Computed values

| Formula | Symmetry | Theory | Calculated band gap [eV] |
|---|---|---|---|
| C$_3$H$_5$AuIN | P2$_1$/m, #11 | PBEsol+D3(BJ) | 3.27 |